DFT results

crystal, space group, system, functional, remark, result
HfZr2PtTe8, "P3m1, #156", "V_Te^{0} defect (site 3 of 8), relative to the pure elements, supercell of 36 atoms", DFT (LDA), doubtful: it includes the strain energy of another functional's geometry, E_f 2.5 eV
HfAsP, "P4/nmm, #129", "Sc_Hf defect, 1/8 substitution", SCAN+rVV10, -, D(E) averaged from about 0.4 eV below to about 0.4 eV above EF 0.313 states/eV per atom